First-principles data

formula	symmetry	system	method	remark	calculated band gap E_g [eV]
C4N4NbTa6W	Fmm2, #42	+2% uniaxial strain parallel to [010]	HSE12	-	0.00
O7Si2Ti2	C2/m, #12	+2.25% uniaxial strain parallel to [010]	r2SCAN	doubtful: it relaxed to a cell whose proportions differ from the given one's by over 8%	0.45
CNNb2	P-3m1, #164	-	LDA	-	0.00
HgIn4Te3	Cmmm, #65	-	HSE06	-	0.00